Calculated properties

RPBE predicts that an adsorbed W monomer at a type-B step (triangular microfacet) on Al(111) (remark: the same calculation in r2SCAN+rVV10 missed its lab check on barriers; the adatom is metastable, as it's lower once it enters or rearranges the surface; it may sink or react before it hops; the adatom is partly embedded, or the surface buckles under it) has an E_a for hopping along the step foot of 0.293 eV.